DFT results

formula & space group & case & theory & remark & result \\
\hline
Al(N3)Cl2 & C2/m & - & r2SCAN+rVV10 & - & lowest optic-mode frequency ω_opt,min 123 1/cm; wavenumber of the highest vibrational mode at the Brillouin zone center with TO–LO splitting 2391 1/cm; total bandwidth of hyperbolic dispersion 416 1/cm; lowest polar phonon frequency 188 1/cm \\
Y₂CdGe₂ & P4/mbm, tetragonal & - & DFT-r2SCAN & - & density 6.47 g/cc; E_hull (compound itself excluded from the hull) -38 meV per atom; cohesive energy 4.24 eV/atom; DOS(E_F) 0.29 per eV per atom \\
RaMg & Pm3̄m, cubic & - & PBEsol with the coupling to phonons & - & Sommerfeld coefficient 4.24 mJ/(mol K²) \\
ZnMoO₃(TeO₃) & R3, rhombohedral & - & DFT-r2SCAN & - & net magnetic moment μ 0.0 μB per atom \\
SrNi₂Ge & P6₃/mmc, hexagonal & - & DFT-PBEsol & - & ρ_el-ph (T = 300 K, lowest-resistivity direction) 7.71 μΩ-cm; ratio of the resistivity along the least conductive direction to that along the most conductive 13.67; ρ_ph(77 K) from Ziman's resistivity formula 1.94 μΩ-cm; temperature coefficient of the phonon-limited resistivity at room temperature 0.36 % per K; Drude relaxation time at room temperature 15.2 fs; DFT-PBEsol intraband plasma frequency 5.37 eV \\
Nb₂MoTe₂ & I4/mmm, tetragonal & - & vdW-DF-cx & - & density 8.28 g/cc; DOS(E_F) 0.38 per eV per atom \\
ZrGaAl₂ & I4/mmm, tetragonal & - & DFT-PBEsol & - & electrical resistivity at 300 K 11 μΩ-cm \\
Si₂H & R3̄m, rhombohedral & - & HSE06+D3 & - & heat of formation 0.1 eV/atom \\
KCu2NbS4 & Ama2 & - & DFT-r2SCAN & - & V/N 24 Å³/atom \\
YAg₂Hg₄ & I4/mmm, tetragonal & - & the learned potential PET-MAD, at its own relaxed structure and not DFT's & - & V_atom (MLIP) 21.52 Å³/atom; energy of formation ΔE_f from a machine-learned interatomic potential -0.165 eV/atom; MLIP-predicted energy above the convex hull of competing phases 75 meV per atom \\
GaWN₃ & Cc, monoclinic & - & DFT-r2SCAN & - & net magnetic moment μ 0.0 μB per atom \\
TlPbLuF6 & F-43m & - & DFT-r2SCAN & - & ε_inf 2.54; lowest zone-centre optical mode frequency -83 1/cm; wavenumber of the highest vibrational mode at the Brillouin zone center with TO–LO splitting 535 1/cm \\
Ruddlesden–Popper NaLaTiO₄ & - & - & DFT-r2SCAN & - & average electron effective mass 0.92 mₑ \\
Ca2TaNbN4 & R-3m & - & r2SCAN+rVV10 & - & minimum ħω_p over polarizations 3.31 eV; integrated solar absorptance A_sol of an optically flat surface 52 %; plasmonic quality factor −ε_1/ε_2 at 633 nm 0.00; R(633 nm) 17 % \\
vacancy-ordered double perovskite cesium tellurium chloride & - & gap: HSE06, wavelength: 589, thickness: 500 & r2SCAN+rVV10 with independent particles and HSE06's gap, where absorption reaches 1 per μm & by direct transitions alone, 0.23 eV above the indirect gap & optical absorption edge taken at α = 1 μm⁻¹ 3.52 eV \\
ThMn₂Fe₃ & P6mm, hexagonal & - & DFT-r2SCAN & - & rms Fermi velocity 1.69 10⁵ m/s; majority-minus-minority spin difference in the squared Drude plasma frequency Δ(ω_p²) 0.0 eV² \\